crystal & case & method & remark & result \\
\hline
wurtzite-type ZnO(0001) capacitor with C-terminated TiC(111) electrodes at zero bias & 8 cation planes thick, rock-salt TiC strained to fit the film, abrupt single-domain model & r2SCAN+rVV10 & not checked against measurements; the electrode is strained by up to 5.7%; an electrode reconstructed & out-of-plane strain ε33 at the film's midplane (reference: bulk at the same in-plane lattice) 0.1 % \\
α-Al2O3 & vanadium substituting for Al, in its lowest form at each charge & DD-r2SCAN & not checked against measurements & charge-state +1 relaxation volume, Fermi level pinned to the valence band edge 3.0 Å3; Ω_rel for q = +1 with EF at the conduction-band minimum 11.1 Å3 \\